a model fitted to full electron-phonon transport (PBEsol, on bands fitted to HSE06's, with spin-orbit coupling) run on Be1 Se2 Zn1 [No. 122] finished: best power factor with holes, as a mean over directions, by a model fitted to full matrix elements = 12 μW/(cm K²)
a model fitted to full electron-phonon transport (PBEsol, on bands fitted to HSE06's, with spin-orbit coupling) run on Ag2 Ba3 S4 [No. 12] (remark: not converged) finished: best power factor with holes, as a mean over directions, by a model fitted to full matrix elements = 2.0 μW/(cm K²)